NiBe3 (P63/mmc) | r²SCAN | bulk modulus: 158 GPa
ZrNi2Be3 (P6/mmm) | r²SCAN | bulk modulus: 163 GPa